Calculated properties

ωB97M-V//ωB97X-D3(BJ) gives gaseous W(NH2)3 (name: triamidotungsten) a relative electronic energy of the doublet state (quartet = 0) of 0.21 eV.
PBE0-D3(BJ)//ωB97X-D3(BJ) predicts that gaseous MoCp(OH)⁺ (quartet, cation of: (cyclopentadienyl)(hydroxo)molybdenum) (remark: the doublet is spin-contaminated, so the true gap may differ much) has a relative electronic energy of the doublet state (quartet = 0) of 0.49 eV.
B2GP-PLYP-D3(BJ)//ωB97X-D3(BJ) gives gaseous MoCl3(NCMe) (name: (acetonitrile)trichloromolybdenum) a relative electronic energy of the doublet state (quartet = 0) of 0.30 eV.
PBE0-D3(BJ)//ωB97X-D3(BJ) predicts that gaseous MoH4⁺ (quartet, rearranged, cation of: molybdenum tetrahydride) (remark: the doublet is spin-contaminated, so the true gap may differ much) has a relative electronic energy of the doublet state (quartet = 0) of 0.27 eV.
ωB97M-V//ωB97X-D3(BJ) gives gaseous MoCl3(OiPr)⁻ (quartet, anion of: trichloro(isopropoxo)molybdenum) (remark: the doublet is spin-contaminated, so the true gap may differ much) a relative electronic energy of the doublet state (quartet = 0) of 0.50 eV.
ωB97M-V//ωB97X-D3(BJ) gives gaseous Re(O)Me⁻ (quartet, anion of: methyloxorhenium) (remark: a ground state's spin is unsure) a relative electronic energy of the doublet state (quartet = 0) of 0.05 eV.
ωB97M-V//ωB97X-D3(BJ) gives gaseous NiFCl⁺ (quartet, cation of: chlorofluoronickel) (remark: the doublet is spin-contaminated, so the true gap may differ much; a ground state's spin is unsure) a relative electronic energy of the doublet state (quartet = 0) of 0.14 eV.
ωB97M-V//ωB97X-D3(BJ) gives gaseous NbBr3⁻ (quartet, anion of: niobium tribromide) (remark: the doublet is spin-contaminated, so the true gap may differ much) a relative electronic energy of the doublet state (quartet = 0) of 0.55 eV.
B2GP-PLYP-D3(BJ)//ωB97X-D3(BJ) gives gaseous MoCl3(OMe)⁻ (quartet, anion of: trichloro(methoxo)molybdenum) (remark: the doublet is spin-contaminated, so the true gap may differ much) a relative electronic energy of the doublet state (quartet = 0) of 0.52 eV.
B2GP-PLYP-D3(BJ)//ωB97X-D3(BJ) predicts that gaseous CoOBr2 (name: dibromooxocobalt) (remark: the doublet is spin-contaminated, so the true gap may differ much) has a relative electronic energy of the doublet state (quartet = 0) of 0.56 eV.
B2GP-PLYP-D3(BJ)//ωB97X-D3(BJ) predicts that gaseous MoO(Me-amd) (name: (N,N'-dimethylacetamidinato)oxomolybdenum) (remark: the doublet is spin-contaminated, so the true gap may differ much) has a relative electronic energy of the doublet state (quartet = 0) of 0.43 eV.
B2GP-PLYP-D3(BJ)//ωB97X-D3(BJ) gives gaseous TiH (name: titanium monohydride) (remark: the doublet is spin-contaminated, so the true gap may differ much) a relative electronic energy of the doublet state (quartet = 0) of 0.38 eV.
ωB97M-V//ωB97X-D3(BJ) gives gaseous Ni(O)H (name: hydridooxonickel) (remark: a ground state's spin is unsure) a relative electronic energy of the doublet state (quartet = 0) of 0.15 eV.
r2SCAN-D4//ωB97X-D3(BJ) predicts that gaseous Co(MeCp)(CO)⁺ (quartet, cation of: carbonyl(methylcyclopentadienyl)cobalt) (remark: the doublet is spin-contaminated, so the true gap may differ much; a ground state's spin is unsure) has a relative electronic energy of the doublet state (quartet = 0) of -0.16 eV.
B2GP-PLYP-D3(BJ)//ωB97X-D3(BJ) predicts that gaseous ReO(NH2)⁺ (quartet, cation of: amidooxorhenium) has a relative electronic energy of the doublet state (quartet = 0) of 0.35 eV.
ωB97M-V//ωB97X-D3(BJ) predicts that gaseous Hf(MeCp)2⁻ (quartet, anion of: bis(methylcyclopentadienyl)hafnium) (remark: more diffuse functions might bind the anion more) has a relative electronic energy of the doublet state (quartet = 0) of 0.15 eV.